triclinic C32H30O8S2 (P-1, No. 2) (pressure: 2 GPa) was studied in HISS (remark: doubtful: the k-points may have missed a band edge, or a crossing of bands), where its electron band mass equals 3.65 m₀.